First-principles data

PET-MAD-S 1.6 (machine-learned potential) gives ordered HfMo₀.₅W₀.₅O₅ [Pm, monoclinic] an ω_max(Γ) of the simulation cell of 1006 cm⁻¹ and a ΔE_mix vs. Pm HfWO₅ and Pm HfMoO₅ of 2.156 meV per atom.